Computed values

Sc₂CuSiN₄ (No. 187)
functional: DFT (PBE)
atomic volume: 11.8 Å³/atom